First-principles data

1. BiGaO (R-3m): LDA density of electronic states g(E) within roughly 0.2 eV on either side of the Fermi level 0.314 states/eV per atom
2. AlCu5NiRu (Pmm2): LAK density of electronic states g(E) within roughly 0.2 eV on either side of the Fermi level 0.715 states/eV per atom
3. NbMoB2 (Amm2), on the lattice of CrMoB2: r²SCAN density of electronic states g(E) within roughly 0.2 eV on either side of the Fermi level 0.318 states/eV per atom, mean Fermi velocity ⟨vF⟩ 6.616 10⁵ m/s
4. Nb2YKO6 (I-42m), cell parameters taken from KLaNb2O6: vdW-DF-C09 density of electronic states g(E) within roughly 0.2 eV on either side of the Fermi level 0.387 states/eV per atom
5. Sn2Rh3Ba (P6/mmm), -3% (11-20) biaxial strain: GGA-PBEsol (remark: doubtful) density of electronic states g(E) within roughly 0.2 eV on either side of the Fermi level 0.312 states/eV per atom, energy relative to the unstrained structure 30.38 meV atom⁻¹
6. C11b MoGe2, -2.4% (100) biaxial strain: HSE density of electronic states g(E) within roughly 0.2 eV on either side of the Fermi level 0.054 states/eV per atom
7. CoPtNiSi3 (Pmm2), +0.5% biaxial strain in the (100) plane: r²SCAN density of electronic states g(E) within roughly 0.2 eV on either side of the Fermi level 0.518 states/eV per atom, energy relative to the unstrained structure 0.148 meV atom⁻¹, average of the two in-plane principal stresses (tension taken as positive) 0.416 GPa
8. Hf2Pd3Si4 (P-3m1), on the lattice of Hf2Ni3Si4: AM05 density of electronic states g(E) within roughly 0.2 eV on either side of the Fermi level 0.333 states/eV per atom